First-principles data

A Zr-for-Sc substitution in scandium indium gallium nitride (ScIn2GaN4) in #8 (1 of 4 replaced) was studied in GGA-PBEsol, where its substitution energy equals 1.27 eV.
the Pd-Zn-In compound PdZnIn4 in #123 was studied in optB88-vdW, where its D(E) averaged from about 0.4 eV below to about 0.4 eV above EF equals 0.342 states/eV per atom.
Within SevenNet-0 (machine-learned potential), the Sc-Pd-Ni compound Sc5PdNi4 in #123 (remark: without LO-TO splitting) is found to have a highest-frequency Γ mode without LO–TO splitting of 214 1/cm.
Within r²SCAN, the V-Fe-Ni-Zn compound V2Fe3NiZn6 in #107 (remark: doubtful) is found to have an atomic volume of 12.9 Å³/atom.
Fr3Cu2AgSb2 in C2/m was studied in N12, where its atomic volume equals 36.5 Å³/atom.
Within GGA-PBEsol, Sn substituting for In in Ni9InSb2 in P4/mmm (1 in 4) is found to have a substitution energy of -0.40 eV.
Zr2TiS6 in C2/m was studied in PET-MAD-S 1.6+D3(BJ) (machine-learned potential), where its atomic volume equals 21.5 Å³/atom.
A Sb-for-Sn substitution (next to 3 S and 3 Se) in PtSn3S4Se4 in #6 (1 of 6 replaced) was studied in rVV10, where its substitution energy equals 0.94 eV.
The (010) surface of Ta-W-Mo compound Ta3WMo in #12 (slab thickness = 9.1 Å) was studied in HSE (remark: doubtful: it includes the strain energy of another functional's geometry), where its surface energy γ equals 2.96 J/m².
Within HSEsol, the Sc-Ti-Cu-Al compound ScTiCu4Al2 in #123 is found to have a D(E) averaged from about 0.4 eV below to about 0.4 eV above EF of 0.230 states/eV per atom.
Within r²SCAN, InTeS2 in #166 is found to have an atomic volume of 25.6 Å³/atom.
An In-for-Sr substitution in tetragonal strontium hafnate in #140 (1 of 8 replaced) was studied in RS-DDH, where its theoretical widest gap in the density of states around EF equals 2.160 eV, its theoretical HOMO-LUMO gap equals 1.904 eV, its total spin magnetic moment of the cell equals 1 μB and its maximum local spin moment equals 0.326 μB. In the lab, undoped SrHfO3 (cubic perovskite, Pm-3m) shows a band gap of 6.1 eV.